compound	symmetry	system	theory	remark	result
monoclinic hafnia	-	Zr substitutional on Hf, charge -1, spin 1/2, about C1 symmetry, nucleus: O with 3 Hf at 2.12 to 2.24 Å and 1 Zr at 2.25 Å, 2.25 Å from the atom with the most spin	r2SCAN on HSE06 geometries	the sign means little, as η is near 1	quadrupole coupling eQVzz/h of ¹⁷O -0.52 MHz
quartz (silicon dioxide)	No. 154	complex of a Ga substitutional on Si and a N substitutional on O, charge 0, spin 1, about C1 symmetry, nucleus: O with 2 Si at 1.59 to 1.63 Å, 2.7 Å from the atom with the most spin	r2SCAN on HSE06 geometries	-	quadrupole coupling eQVzz/h of ¹⁷O -4.81 MHz; net spin on the atom (in its Voronoi cell) 0.018 electrons
InGaZnO4	P2/m	Sn on Ga's site next to interstitial O, Ga and Zn ordered in rows, charge 0, spin 1/2, about C1 symmetry, nucleus: O with 1 Ga at 1.96 Å and 3 In at 2.14 to 2.32 Å, 2.38 Å from the atom with the most spin	r2SCAN on HSE06 geometries	this charge is never the stable one	quadrupole coupling eQVzz/h of ¹⁷O -1.51 MHz; net spin on the atom (in its Voronoi cell) 0.104 electrons
corundum (aluminum oxide)	-	interstitial W atom, charge +1, spin 1/2, about Ci symmetry, nucleus: O with 4 Al at 1.87 to 2.20 Å and 1 W at 2.13 Å, 2.13 Å from the atom with the most spin, mean of 2 alike	r2SCAN on HSE06 geometries	-	quadrupole coupling eQVzz/h of ¹⁷O 1.77 MHz; net spin on the atom (in its Voronoi cell) 0.040 electrons